Computed values

| formula | symmetry | system | method | remark | result |
|---|---|---|---|---|---|
| CH2CHCHC adsorbed on the Si-terminated HfSi(210) surface (b < c < a) | - | - | rev-vdW-DF2 | - | shortest bond from adsorbate C to surface Si 1.91 Å; shortest bond from adsorbate C to surface Hf 2.21 Å; longest C-C bond length within the adsorbate 1.44 Å; longest C-H bond length within the adsorbate 1.10 Å |
| IrO2 (iridium oxide) | P42/mnm | He bound to the O vacancy, He with 5 O and 2 Ir neighbors | DFT-r2SCAN | rough, from a coarse k-mesh | relaxation volume -0.5 Å³ |
| adsorbate-free Mo(110) | - | band of the antisymmetric deformation of CH3 bonded to Al and Mo (the lower in wavenumber of 2 such; one mode per cell) at the reacting site after the step AlMe3 → AlMe2* + Me*, lateral cell size 1.1 nm² | r²SCAN+rVV10 | such values missed their lab check in r2SCAN+rVV10; the product may have lower forms | harmonic wavenumber 1327 cm-1; harmonic wavenumber with D in place of H 960 cm-1 |
| fcc Cu Σ7(111) twist GB with a solute H atom | - | 1 solute atom per 1.16 nm² | DFT-PBEsol | the same calculation in r2SCAN missed its lab check | segregation energy from an interstitial site in bulk Cu (negative if bound) (most stable site) -0.16 eV |
| MgZnSe2 (magnesium zinc selenide) | P-4m2 | substitutional Fe impurity at the Zn site (Fe_{Zn}), ordered alloy | DD-RSH-CAM | - | distance from the Fe atom to its nearest neighbour, Se (charge +1) 2.44 Å; displacement of the Fe atom from the lattice site (charge +1) 0.00 Å; distance from the Fe atom to its nearest neighbour, Se (charge 0) 2.53 Å; displacement of the Fe atom from the lattice site (charge 0) 0.00 Å |
| monoclinic HfO2(-111) hydroxylated to 2.3 terminal OH/nm² and 2.3 bridging OH/nm² | - | reaction O-H* + GeCl4 → O-GeCl3* + HCl (first ligand exchange), periodic cell with a 1.31 nm² cross section | r²SCAN+rVV10 | other bonds change too | highest occupied level of the slab (after the step, with any gaseous product gone, relative to vacuum) -6.82 eV; lowest unoccupied level of the slab (after the step, with any gaseous product gone, relative to vacuum) -3.28 eV; change in the cell's outward dipole (after the step, with any gaseous product gone, from the surface before the step) 0.12 e Å |
| W | Im-3m | ordered alloy with Sc on 1 of 16 W sites, neutral W15Sc cell of symmetry Pm-3m | DFT-PBEsol | - | mean lattice constant a (of the host's cell) 3.161 Å |
| polar orthorhombic (Pca21) HfO2 with Sr on 6.25% of the cation sites and compensating vacancies on 3.12% of the O sites | - | (001) film, equibiaxial strain +2%, one SQS realization (Hf30Sr2O62), lowest unconstrained path found for polarization switching in 32 f.u. | DFT (LDA) | not checked against measurements; the path passes a structure below both polar states | switching barrier 27.5 meV per formula unit |
| isolated Ga adatom on Co(0001) | - | - | transition-state theory on r²SCAN+rVV10 with RPBE's prefactor | this method missed its lab check on barriers | rate per path of hopping in the easiest direction (25 °C) 3.4e+09 s⁻¹; rate per path of hopping in the easiest direction (100 °C) 1.1e+10 s⁻¹; rate per path of hopping in the easiest direction (250 °C) 4.1e+10 s⁻¹ |
| Cu2O (copper oxide) | Pn-3m | K interstitial defect (K_{i}), in the most stable geometry along its diffusion pathway | DFT-r2SCAN | a rival form or path lies close; not checked against measurements | lowest principal value of the elastic dipole (positive if it expands the crystal) (charge +1, Fermi level at the valence band top) 13.0 eV; middle principal value of the elastic dipole (positive if it expands the crystal) (charge +1, Fermi level at the valence band top) 15.2 eV; highest principal value of the elastic dipole (positive if it expands the crystal) (charge +1, Fermi level at the valence band top) 15.8 eV |
| La interstitial in a-MgSiO3 | - | charge state 0, averaged over the lowest-energy site in each cell | r²SCAN+rVV10 on r²SCAN geometries | not checked against measurements; a learned potential made the glass; charge or spin leaves the guest in some cells; the glass settled further in some cells | solution energy (against bulk La) -0.38 eV; solution energy (against a free La atom) -4.59 eV |
| amorphous Ga-Zn oxide (Ga:Zn = 1:1) | - | O atom (bonded to 2 Ga and 1 Zn; 2.98 Å from the defect) at an O vacancy holding one H (charge +1; as H on metal; the missing O was bonded to 1 Ga and 2 Zn; nearest metals Zn at 1.6 Å, Zn at 1.9 Å, Ga at 2.8 Å, Ga at 3.2 Å and Ga at 3.4 Å) | LAK on r²SCAN geometries | such values missed their lab check; a learned potential made the glass; includes a lasting rearrangement of the glass | quadrupole coupling C_Q of ¹⁷O -3.73 MHz |
| amorphous indium gallium oxide with an atomic In:Ga ratio of 1:5 | - | H atom (neighbours In at 1.80 Å (which has 4 O), In at 2.33 Å (5 O); nearest O at 2.49 and 2.53 Å) at an O vacancy holding one H (charge 0; as H on metal; the missing O was bonded to 1 In and 2 Ga; nearest metals Ga at 1.7 Å, In at 1.9 Å, Ga at 2.3 Å, Ga at 3.3 Å and In at 3.4 Å) | HSE06 on r²SCAN geometries | not checked against measurements; a learned potential made the glass; this form is never the stable one in HSE06 | isotropic ¹H hyperfine coupling 261 MHz; principal ¹H hyperfine value (smallest in size) 258 MHz; principal ¹H hyperfine value (middle in size) 259 MHz; principal ¹H hyperfine value (largest in size) 266 MHz |
| V_N defect in the interface region of Si2N2O on Si(001) | - | 3-coordinated site (all Si) in amorphous Si2N2O, 2.4 Å away from interface 1 | HISS | one site in one model; shallow levels aren't counted; the defect moves or rebonds away from this site | stable charge across the gap of Si 1 e |
| TiSi2 (titanium silicide) | Cmcm | vacancy-mediated migration of Co, on the Si site, paired with a V_Si, axes a < c < b | RPBE on r²SCAN geometries | the same calculation in r2SCAN missed its lab check | activation energy of diffusion at a fixed vacancy concentration 1.31 eV |
| amorphous phase of In-Ga-Zn-O with 1:4:1 cation stoichiometry | - | O atom (bonded to 1 In and 2 Ga at 1.82 to 2.10 Å) (the higher in coupling of 2 such), quenched structure 4, no defects | DFT-r2SCAN | such values missed their lab check; a learned potential made the glass | quadrupole coupling C_Q of ¹⁷O 6.19 MHz; field-gradient asymmetry η 0.29 |
| GaSb (space group F-43m) doped with 2.7×10²⁰ cm⁻³ Te occupying 1.56% of the Sb sublattice | - | neutral dopants in a periodic supercell, lattice constants fixed at the undoped r2SCAN+rVV10 values, without SOC | DFT-r2SCAN | not checked against measurements | dopant scattering potential for electrons (rms matrix element times cell volume, between states 0.89 Å⁻¹ apart and 0.18 eV from the band edge) 91 eV Å³ |
| Ir | Fm-3m | unsupported (110) film with a thickness of 3.95 nm, made, 29-layer slab | PBEsol on rescaled r²SCAN geometries | this method missed its lab check on elements' work functions | work function 5.03 eV |
| gaseous TeEtF | - | name: ethylfluorotellurium | binary-encounter-Bethe (BEB) theory on G0W0 levels//ωB97X-D3(BJ) | not checked against measurements | total electron-impact ionization cross section at 10 eV 0.483 Å²; total electron-impact ionization cross section at 12 eV 1.14 Å²; total electron-impact ionization cross section at 15 eV 2.34 Å²; total electron-impact ionization cross section at 20 eV 4.95 Å²; total electron-impact ionization cross section at 30 eV 8.67 Å²; total electron-impact ionization cross section at 50 eV 11.5 Å² |
| diffusion of the pair of substitutional Cu and a vacancy on Ni sites along the (011) twin boundary in MnP-type NiSi | - | - | RPBE | not checked against measurements | migration barrier (along [100]) 2.19 eV; migration barrier (along [01-1]) 2.19 eV; migration barrier in the easiest direction minus the bulk's -0.11 eV; migration barrier in the easiest direction minus the bulk's, plus the segregation energy -0.56 eV |
| reaction CoCp(CO)2* → CoCp(CO)* + CO* on Si-terminated CoSi2(111) precovered with 8.1 Cl per nm² | - | simulation cell of 1.49 nm² in the surface plane | optB88-vdW//rev-vdW-DF2 | the same calculation in rev-vdW-DF2 missed its lab check on clean surfaces' barriers; the surface itself rearranges | activation barrier from the adsorbed reactant 1.44 eV; energy of the transition state relative to the gas-phase reactant 0.81 eV |
| amorphous gallium zinc oxide with an atomic Ga:Zn ratio of 2:1 | - | O atom (bonded to 2 Ga and 1 Zn; 3.40 Å from the defect) at interstitial H (charge +1; as a hydroxyl; nearest metals Ga at 2.4 Å, Ga at 2.5 Å, Zn at 2.5 Å, Ga at 2.6 Å and Ga at 3.4 Å) | DFT-r2SCAN | such values missed their lab check; a learned potential made the glass; includes a lasting rearrangement of the glass | quadrupole coupling C_Q of ¹⁷O 4.90 MHz; field-gradient asymmetry η 0.43 |
| GaN(10-10) bearing one F on each top Ga and one H on each top N, with 6.1 × 10¹⁴ N cm⁻² replaced by 3 F each | - | lateral cell area of 0.99 nm² | r²SCAN+rVV10 | from a provisional projection | mean F-Ga ICOHP (added F bonded to 2 Ga) -4.33 eV; mean F-Ga bond order ICOBI (added F bonded to 2 Ga) 0.38 |
| amorphous phase of In-Ga-Zn-O with 4:1:1 cation stoichiometry | - | O atom (bonded to 3 In and 1 Zn; 3.44 Å from the defect) at interstitial H (charge -1; as a hydroxyl; nearest metals In at 2.6 Å, In at 2.7 Å, In at 2.7 Å, In at 3.0 Å and In at 3.1 Å) | HSE06 on r²SCAN geometries | such values missed their lab check; a learned potential made the glass; it may ionize in a larger cell; metals trap two of the electrons, and in HSE06 such forms are almost never as stable as charge +1; the sign means little, as η is near 1 | quadrupole coupling C_Q of ¹⁷O 1.97 MHz |
| otherwise H-covered Si(001)-2×1 | - | band of the rock of GeH3 bonded to Si (mixed with the rock of GeH3 bonded to Ge; motion of the slab's own bonds; 2 modes per cell) at the reacting site after the step Ge2H6(g) → GeH3* + GeH3* (at the two atoms of one dimer (bare Si and bare Ge)), 2.4 nm² cell | DFT-PBEsol | not checked against measurements; the product may have lower forms; rough, from few k-points | infrared intensity (per cell, summed over both in-plane directions) 15 km/mol |
| N DB with three Ga back bonds near the Si3N4/(1-100) GaN interface | - | 0.8 Å within the GaN at interface 1, E_F = VBM(GaN), H2 molecule as reference | DFT-HSE06 | one site in one model; the carrier is trapped on other atoms nearby; not checked against measurements | formation energy from the H-passivated site (charge 0) 2.51 eV |
| amorphous phase of In-Ga-Zn-O with 1:1:4 cation stoichiometry | - | Zn atom (bonded to 4 O; 3.82 Å from the defect) at interstitial H (charge -1; as a hydroxyl; nearest metals Zn at 2.5 Å, Zn at 2.7 Å, Zn at 2.8 Å, Zn at 2.8 Å and Ga at 3.0 Å) | DFT-r2SCAN | such values missed their lab check; a learned potential made the glass; metals trap two of the electrons, and in HSE06 such forms are almost never as stable as charge +1 | quadrupole coupling C_Q of ⁶⁷Zn 16.1 MHz; field-gradient asymmetry η 0.86 |
| monoclinic P21/c Hf0.5Zr0.5O2 with 6.25% La substitution on the cation sublattice and, on the O sublattice, 1.56% charge-compensating plus 1.56% uncompensated vacancies | - | fully relaxed, single Hf15Zr15La2O62 SQS | DFT-PBEsol | not checked against measurements | energy relative to the polar Pca21 phase -26.1 meV per formula unit |
| rhombohedral TiBaO3 | - | substitutional Pd impurity at the Ti site (Pd_{Ti}), best-case growth conditions for incorporation, μ_Pd = -0.08 eV and μ_Ti = -8.65 eV with the elemental standard states as zero | r²SCAN with HSE06 band edges | not converged with the cell's size; a lower state may be missing; not checked against measurements | formation energy with Fermi level at valence band top (charge -4) 12.05 eV |
| monoclinic ZrO2 | P21/c | Y–F defect pair (Y_{Zr}–F_{O}), charge -1, spin 1/2, on the O site with 3 Zr at a mean 2.09 Å, about C1 symmetry, nucleus: Zr with 6 O at 2.09 to 2.30 Å and 1 F at 2.18 Å, with the most spin | r²SCAN on HSE06 geometries | hardly checked against measurements for such a metal; much of the isotropic part may be the PAW potential's error; the isotropic part is numerically unsure by about 3 MHz; the orbital term is left out, and may be large; the isotropic part lacks core polarization; in a test radical the isotropic part was over 25% off the all-electron value | isotropic ⁹¹Zr hyperfine coupling a 44.4 MHz |
| Rh(100) with adsorbed AlCl | - | - | rev-vdW-DF2 | this method missed its lab check on binding energies | harmonic free energy of adsorption at 10 Pa (200 °C) -2.60 eV; harmonic free energy of adsorption at 10 Pa (300 °C) -2.36 eV; harmonic free energy of adsorption at 10 Pa (400 °C) -2.13 eV |
| the reactant complex of the gas-phase ligand exchange SiH3OCH3 + AlH3 → SiH4 + AlH2(CH3O) | - | singlet | ωB97M-V//ωB97X-D3(BJ) | not checked against measurements | enthalpy at 298 K relative to the separated reactants -87.9 kJ/mol |